Calculated properties

## clean GaAs (110), reaction Ga(C2H5)3(g) → Ga(C2H5)2* + C2H5* (dissociative adsorption; Ga(C2H5)2 goes to the As atom and C2H5 to the Ga atom) at two bonded surface atoms (bare Ga and bare As), surface supercell of 1.35 nm²
r²SCAN+rVV10 results
remark: not checked against measurements
adsorption energy before reaction (negative if bound): -1.30 eV
reaction energy (from the separated reactants to the product): -1.62 eV

## Si(100)-(2×1):H (one H per dimer atom), reaction Si-H* + Zr(NEtMe)4 → Si-NEtMe* + ZrH(NEtMe)3 (ligand's swap with surface hydrogen), simulation cell of area 1.18 nm²
RPBE//r²SCAN+rVV10 results
remark: not checked against measurements
adsorption energy before reaction (negative if bound): 0.65 eV
reaction energy (from the separated reactants to the separated products): 0.80 eV
reaction energy (from the separated reactants to the adsorbed products, before desorption): 1.94 eV
desorption energy of the gaseous product: -1.15 eV

## bare InP(110), reaction In(CH3)3(g) → In(CH3)2* + CH3* (dissociative adsorption; In(CH3)2 goes to the P atom and CH3 to the In atom) at two bonded surface atoms (bare In and bare P), simulation cell of area 1.47 nm²
HSE06-D3(BJ)//r²SCAN+rVV10 results
remark: not checked against measurements
adsorption energy before reaction (negative if bound): -1.51 eV

## SiO₂(101) surface (α-cristobalite) bearing 4.9 OH/nm² as single silanols, reaction Co(CO)3(NO) → Co(CO)2(NO)* + CO (neutral ligand's displacement), surface supercell of 1.63 nm²
RPBE//r²SCAN+rVV10 results
remark: not checked against measurements
adsorption energy before reaction (negative if bound): 0.28 eV
reaction energy (from the separated reactants to the separated products): 1.37 eV
reaction energy (from the separated reactants to the adsorbed products, before desorption): 1.55 eV
desorption energy of the gaseous product: -0.18 eV

## Si₀.₅Ge₀.₅(100)-(2×1) with its dimer atoms each bearing one Cl, etch step (*Ge)(*Si)SiCl2 + Cl(g) → (*Ge)SiCl3 + *Si• (Cl• breaking the Si-Si back bond; once the site has reacted with 1 Cl2), cell area 1.22 nm²
HSE06-D3(BJ)//r²SCAN+rVV10 with a ωB97M-V cluster correction results
remark: not checked against measurements; includes the strain of a crowded layer; one random arrangement of the alloy; without the halogen atom's spin-orbit coupling
adsorption energy before reaction (negative if bound): -0.24 eV

## hydroxylated bixbyite In2O3(111), with 3.4 bridging OH per nm², reaction O-In(acac)2* + H2O → O-In(OH)(acac)* + Hacac (co-reactant's ligand exchange; following O-H* + In(acac)3 → O-In(acac)2* + Hacac; the grafted In is bonded to one O and one OH of the surface), 1.78 nm² cell
HSE06-D3(BJ)//r²SCAN+rVV10 results
remark: not checked against measurements
adsorption energy before reaction (negative if bound): -1.20 eV
reaction energy (from the separated reactants to the separated products): 1.28 eV
reaction energy (from the separated reactants to the separated products, at the best site found): 1.04 eV
reaction energy (from the separated reactants to the adsorbed products, before desorption): -0.17 eV
desorption energy of the gaseous product: 1.45 eV

## Ge(100)-(2×1), with one H on each dimer atom, reaction Ge-H* + Ta(NMe2)5 → Ge-Ta(NMe2)4* + HNMe2 (ligand exchange on a hydrogen-ended surface), 1.28 nm² cell
RPBE//r²SCAN+rVV10 results
remark: not checked against measurements
adsorption energy before reaction (negative if bound): 0.73 eV
reaction energy (from the separated reactants to the separated products): 0.31 eV

## CuCl(110), ligand transfer Cl* + CH3COOH → CH3COO* + HCl, which hands CH3COO to a top Cu atom (originally bonded to 3 Cl), 1.60 nm² cell
ωB97M-V//r²SCAN+rVV10 results
remark: not checked against measurements; the whole slab distorted, so it may not be the real surface
adsorption energy before reaction (negative if bound): -0.74 eV
reaction energy (from the separated reactants to the separated products, in the surface's lowest form found): 0.65 eV